Calculated properties

Calculations on ordered AlP0.5As0.5 [P3m1] (biaxially strained by -1.2% in the (0001) plane) with PBEsol yield a volume of 21.3 Å³ per atom.
Calculations on BeCd2ZnS4 [R3m] with r2SCAN yield a volume of 21.0 Å³ per atom.
With r2SCAN, we obtain for Ca2YCu3 [P4/mmm] a volume of 21.7 Å³ per atom.
Calculations on Ti3FeAl4 [P4/mmm] with PET-OMat-S (machine-learned potential) yield a volume of 15.1 Å³ per atom.
Calculations on Mg3N2 [P63/mmc] (biaxially strained by -0.75% in the (0001) plane) with LDA yield a volume of 12.0 Å³ per atom.
With HSE06, we obtain for Au4CuSn3 [Pmm2] a volume of 21.5 Å³ per atom.
Calculations on Ca2OsO6 [P-3] with MS0 yield a volume of 11.9 Å³ per atom.
With LDA, we obtain for Pb3Sb2S4Te2 [R-3m] a volume of 26.3 Å³ per atom.
With HISS, we obtain for LaRu2SiAs [I4mm] (+1% biaxial strain in the (001) plane) a volume of 18.0 Å³ per atom.
With r2SCAN+rVV10, we obtain for Ti4Cu [I4/m] a volume of 15.8 Å³ per atom.
Calculations on ordered Mg0.5Cd0.5SnP2 [I-4] with LDA yield a volume of 24.2 Å³ per atom.
With PBEsol, we obtain for SrHfV2O8 [C2/m] (under uniaxial strain of -0.75% in the [001] direction) a volume of 15.2 Å³ per atom.